Calculated properties

- Si(111) with a single hydrogen atom chemisorbed on each first-layer silicon atom, etch step (*Si)3Si• + COF2(g) → (*Si)3SiF + COF(g) (the dangling bond taking F from COF2), A_cell = 1.15 nm²: r2SCAN+rVV10 (remark: its k-points omit Γ, so the gap may be too wide) position of the slab's highest filled level prior to reaction, with the vacuum level set to zero -5.06 eV, pre-reaction lowest unoccupied energy level of the slab with respect to vacuum -3.95 eV, vacuum-referenced energy of the slab's highest occupied state after reaction and desorption of any volatile product -5.25 eV
- (101) surface of α-cristobalite SiO2 with a single-silanol density of 4.9 nm⁻², etch step (*O)3SiF + HF(g) + iPrOH(g) → (*O)2SiF2 + *OH + CH3(CH(CH3)(OH))(g) (HF breaking the Si-O back bond, with iPrOH as the proton's relay), A_cell = 1.63 nm²: r2SCAN+rVV10 vacuum-referenced energy of the slab's highest occupied state after reaction and desorption of any volatile product -8.44 eV, vacuum-aligned lowest unoccupied level of the product slab, free of gaseous products -1.72 eV, change in outward dipole moment per cell after the reaction step and removal of any gaseous product, relative to the surface before the step -0.17 e Å